{"formula": "SrNiSi2", "sg": "R-3m", "xc": "MACE-MPA-0 (machine-learned potential)", "volume [Å³ per atom]": 19.1}
{"formula": "BaSr2NiO4", "sg": "C2/c", "case": "P = 5 GPa", "xc": "HSE", "theoretical band gap [eV]": 3.13}
{"formula": "WRu2Pd", "sg": "P4/mmm", "xc": "SevenNet-0 (machine-learned potential)", "remark": "without LO-TO splitting", "highest zone-center phonon frequency [cm⁻¹]": 169}
{"formula": "Mg2Pt3As", "sg": "R-3m", "case": "keeping the Mg2Ni3As lattice", "xc": "rev-vdW-DF2", "theoretical band gap [eV]": 0.00}
{"formula": "PtMn", "sg": "P4/mmm", "case": "+2.25% biaxial strain in the (110) plane", "xc": "optB88-vdW", "net magnetic moment [μB per atom]": 0.00}
{"formula": "MnAu2", "sg": "I4/mmm", "xc": "PBEsol+DMFT", "largest lasting moment of a d shell in the paramagnet [μB]": 3.902, "largest instantaneous moment of a d shell [μB]": 3.989}
{"formula": "YRh3B2", "sg": "P6/mmm", "xc": "r²SCAN", "lattice constant a [Å]": 5.385, "lattice constant c [Å]": 3.126, "density [g/cm³]": 8.868, "mean distance to the nearest neighbour [Å]": 2.355}
{"formula": "CsRbAgCl7", "sg": "I-4m2", "xc": "r²SCAN", "remark": "doubtful", "hole mass (harmonic mean over directions) [m_e]": 0.991}
{"formula": "IrRh2Pt", "sg": "I-4m2", "xc": "RPA@PBEsol", "remark": "doubtful: it includes the strain energy of another functional's geometry", "formation energy [eV per atom]": -0.01}
{"formula": "Ca3AlGa2Si2NbO14", "sg": "C2", "case": "-0.5% uniaxial strain along [100]", "xc": "r2SCAN+D3(BJ)-ATM", "theoretical smallest direct gap [eV]": 4.366}
{"formula": "YZrZn2", "sg": "P4/mmm", "xc": "GGA-PBEsol", "resistivity times mean free path, ρλ (mean over directions) [10⁻¹⁶ Ω m²]": 16.50, "resistivity times mean free path, ρλ (in the basal plane) [10⁻¹⁶ Ω m²]": 14.92, "resistivity times mean free path, ρλ (along c) [10⁻¹⁶ Ω m²]": 20.95, "Poisson's ratio (Hill average)": 0.314, "longitudinal speed of sound in a polycrystal [km/s]": 4.577, "transverse speed of sound in a polycrystal [km/s]": 2.382}
{"formula": "Hg2ZnSSe2", "sg": "Imm2", "xc": "r²SCAN", "volume [Å³ per atom]": 25.8}
{"formula": "Sr2In2Si2PN5", "sg": "P1", "xc": "r²SCAN", "formation energy [eV per atom]": -0.78}
{"formula": "Sr3TiAl2O9", "sg": "P-3m1", "case": "+1% biaxial strain in the (0001) plane, other dimensions held", "xc": "r²SCAN", "density of states within about 0.4 eV of the Fermi level [states/eV per atom]": 0.553, "energy relative to the unstrained cell [meV/atom]": 2.934, "mean in-plane stress, positive in tension [GPa]": 4.020}
{"formula": "Ga3AlP2Sb2", "sg": "R3m", "case": "keeping the Ga3AlAs2Sb2 lattice", "xc": "SevenNet-0 (machine-learned potential)", "remark": "without LO-TO splitting", "highest zone-center phonon frequency [cm⁻¹]": 396}
{"formula": "Hf6CuAg5", "sg": "Cmm2", "xc": "v2-sregTM", "density of states within about 0.4 eV of the Fermi level [states/eV per atom]": 0.515}
{"formula": "Ti3Nb2Au", "sg": "P4/mmm", "xc": "GGA-PBEsol", "volume [Å³ per atom]": 16.6}
{"formula": "MgMn5SSe5", "sg": "Cm", "case": "on the lattice of Ca5MgSSe5", "xc": "LDA", "net magnetic moment [μB per atom]": 2.08}
{"formula": "Sr3SeTe2", "sg": "P-3m1", "xc": "GGA-PBEsol", "remark": "without LO-TO splitting", "highest zone-center phonon frequency [cm⁻¹]": 165}
{"formula": "V3PdCu", "sg": "Fmm2", "xc": "HISS", "volume [Å³ per atom]": 13.0}
{"formula": "Sn3Ge3Se2S2Te2", "sg": "Cm", "xc": "PET-OMAD-S (machine-learned potential)", "shear modulus (Hill average) [GPa]": 20.14, "Young's modulus (Hill average) [GPa]": 51.71, "highest zone-centre vibration of the computed cell [cm⁻¹]": 209.3, "energy of mixing from Sn3Ge3Se4Te2 and Sn3Ge3S4Te2 in the Cm structure [meV/atom]": -2.705, "Poisson's ratio (Hill average)": 0.284, "longitudinal speed of sound in a polycrystal [km/s]": 3.375}
{"formula": "MgSnO3", "sg": "P2_1/m", "case": "-3% biaxial strain parallel to (001)", "xc": "HSE06+D3(BJ)", "theoretical smallest direct gap [eV]": 3.314, "energy relative to the unstrained cell [meV/atom]": 11.99, "mean in-plane stress, positive in tension [GPa]": -4.955}
{"formula": "ZrTaAu", "sg": "P4/nmm", "xc": "PET-OMAD-S (machine-learned potential)", "highest zone-centre vibration of the computed cell [cm⁻¹]": 197.2}
{"formula": "La6Tl4AlGa", "sg": "C2/m", "xc": "r²SCAN", "volume [Å³ per atom]": 30.2}